DFT results

Formula, Space group, Functional, Remark, Top optical phonon [cm-1]
YAl2GaN4, Cmmm, SevenNet-l3i5 (machine-learned potential), without LO-TO splitting, 770
fluorite AmO2, -, LDA+U, doubtful; without LO-TO splitting, 460